Ga3AlB3N7 (space group No. 160), under 4 GPa pressure / DFT-PBEsol / cell volume per atom: 9 A^3/atom
Y3MoRu4 (space group No. 123) / PET-OMat-S (machine-learned potential) / bulk modulus B0: 129 GPa